When tetragonal Fe2Co3 (I4/mmm, tetragonal) (partner: Ag(001), face: (0 0 1)) is calculated with r2SCAN+rVV10, the work of adhesion to Ag(001) (r2SCAN+rVV10) is 3.26 J m-2, the W_ad/W_coh with Ag(001) (r²SCAN+rVV10) is 1.277 and the r2SCAN+rVV10 interfacial energy with Ag(001) is 1.17 J m-2.

When monoclinic CuScSeS (C2/m, monoclinic) (partner: Ag(001), face: (1 0 0)) is calculated with r2SCAN+rVV10, the work of adhesion to Ag(001) (r2SCAN+rVV10) is 1.11 J m-2, the W_ad/W_coh with Ag(001) (r²SCAN+rVV10) is 0.43 and the r2SCAN+rVV10 interfacial energy with Ag(001) is 0.71 J m-2.

When tetragonal Sr3Cu2Sc2O5S2 (I4/mmm, tetragonal) is calculated with r2SCAN+rVV10, the work of adhesion to Ag(001) (r2SCAN+rVV10) is 1.62 J m-2, the r2SCAN+rVV10 interfacial energy with Ag(001) is 0.62 J m-2 and the W_ad/W_coh with Ag(001) (r²SCAN+rVV10) is 0.63.

When tetragonal Zn2GeS4 (I-42m, tetragonal) is calculated with r2SCAN+rVV10, the work of adhesion to Ag(001) (r2SCAN+rVV10) is 0.82 J m-2.

We ran r2SCAN+rVV10 on tetragonal LiTiAl6 (P4/mmm, tetragonal) (partner: Ag(001), face: (0 0 1)) and found that its work of adhesion to Ag(001) (r2SCAN+rVV10) is 2.76 J m-2 and its W_ad/W_coh with Ag(001) (r²SCAN+rVV10) is 1.08.